cubic Ge2ZrTiO6 (#225) by PBEsol (remark: doubtful) → directionally averaged hole effective mass (harmonic mean) 1.553 m_0
trigonal Li2RhAlO4 (#164) by AM05 (remark: doubtful) → directionally averaged hole effective mass (harmonic mean) 5.234 m_0